At the PET-OMat-S (machine-learned potential) level, Ag4TiTe4 [I-42m] shows a formation energy of -0.3 eV per atom.

At the r2SCAN+D3(BJ) level, Zr<sub>3</sub>S<sub>2</sub>Te<sub>2</sub>Se<sub>2</sub> [P1] (P1 order with 40% unlike pairs) shows a formation energy of -1.5 eV per atom.

According to PET-MAD-S 1.6 (machine-learned potential), TlNa<sub>2</sub>Bi [Pmmn] has a formation energy of -0.4 eV per atom.

At the PBEsol level, Cd<sub>3</sub>S<sub>2</sub>Se [C2/c] shows a formation energy of -0.5 eV per atom.

According to MACE-MPA-0 (machine-learned potential), LaLuAl<sub>2</sub>O<sub>6</sub> [P-3m1] has a formation energy of -3.3 eV per atom.

At the rMS-RPBEl level, Ti<sub>7</sub>FeN<sub>2</sub> [Fm-3m] (remark: not the ground state) shows a formation energy of -0.7 eV per atom.

According to SevenNet-0+D3(BJ) (machine-learned potential), HfPtO<sub>4</sub> [C2/m] has a formation energy of -1.9 eV per atom.

According to r2SCAN, Co<sub>3</sub>PtAl<sub>4</sub> [Pmmm] (remark: doubtful: a missing or small moment may come from starting with too little spin, or none) has a formation energy of -0.6 eV per atom.

According to PBEsol, Pb<sub>2</sub>LaNbO<sub>6</sub> [C2/m] has a formation energy of -2.3 eV per atom.

At the rSCAN level, Ni<sub>3</sub>Mo<sub>2</sub>Al [P4/mmm] (remark: doubtful: it includes the strain energy of another functional's geometry) shows a formation energy of -0.2 eV per atom.

At the HSE06 level, Y<sub>3</sub>C<sub>2</sub> [R-3m] shows a formation energy of -0.4 eV per atom.

At the LDA level, ZrCo<sub>6</sub>Pb<sub>4</sub>Si<sub>2</sub> [P-6m2] (remark: doubtful: it includes the strain energy of another functional's geometry) shows a formation energy of 0.0 eV per atom.

According to PBEsol, Ge<sub>2</sub>Sn<sub>2</sub>STe<sub>3</sub> [P4mm] has a formation energy of -0.2 eV per atom.

According to r2SCAN, In<sub>2</sub>Al<sub>2</sub>PSb<sub>3</sub> [P4mm] has a formation energy of 0.0 eV per atom.

At the PBEsol level, In<sub>4</sub>AlNSb<sub>4</sub> [R3m] shows a formation energy of 0.1 eV per atom.

At the RPA@r2SCAN level, PtPdLiGa [P4mm] shows a formation energy of -0.6 eV per atom.

At the OFR2 level, Ag<sub>2</sub>CdSnSe<sub>2</sub>Te<sub>2</sub> [Ama2] (remark: doubtful: it includes the strain energy of another functional's geometry) shows a formation energy of -0.2 eV per atom.

According to r2SCAN+D3(BJ), WMo3S4Se2Te2 [P3m1] (P3m1 order with 4% unlike pairs) has a formation energy of -0.7 eV per atom.

At the PBEsol level, W<sub>2</sub>CoNiAl<sub>4</sub> [P4/mmm] shows a formation energy of -0.3 eV per atom.

According to PBEsol, Sc<sub>2</sub>Rh<sub>4</sub>Zn<sub>2</sub>B [I4/mmm] has a formation energy of -0.7 eV per atom.

According to PET-OMAD-S+D3(BJ) (machine-learned potential), tetradymite-type Sb<sub>2</sub>SeTe<sub>2</sub> [R-3m] has a formation energy of -0.2 eV per atom.

According to SevenNet-0 (machine-learned potential), MgAl<sub>2</sub>TiO<sub>6</sub> [P-3m1] has a formation energy of -2.9 eV per atom.

At the HSE06 level, Li<sub>8</sub>TiSnO<sub>8</sub> [Amm2] shows a formation energy of -2.2 eV per atom.

At the vdW-DF-C09 level, Ge2S3Se [Cm] shows a formation energy of -0.4 eV per atom.

At the LDA level, MgZnPbVO<sub>6</sub> [R3] (remark: doubtful: it includes the strain energy of another functional's geometry) shows a formation energy of -2.1 eV per atom.

According to PET-OMat-S (machine-learned potential), TiCo<sub>2</sub>PtSi<sub>5</sub> [P3m1] has a formation energy of -0.5 eV per atom.

At the PET-OMat-S (machine-learned potential) level, Nb6FeSn2 [P-62m] shows a formation energy of -0.1 eV per atom.

At the MACE-MPA-0 (machine-learned potential) level, V4Mo3 [R-3m] shows a formation energy of -0.1 eV per atom.

At the SevenNet-0 (machine-learned potential) level, FeTi<sub>2</sub>Ge<sub>2</sub> [P4/mbm] shows a formation energy of -0.6 eV per atom.

According to HSE06, Sr<sub>3</sub>Fe<sub>2</sub>O<sub>4</sub>Cl<sub>2</sub> [I4/mmm] has a formation energy of -2.3 eV per atom.

At the PET-MAD-S 1.6 (machine-learned potential) level, In<sub>3</sub>AlSb<sub>2</sub>As<sub>2</sub> [P3m1] shows a formation energy of -0.3 eV per atom.

According to PBEsol, TaNi [Pnma] has a formation energy of -0.2 eV per atom.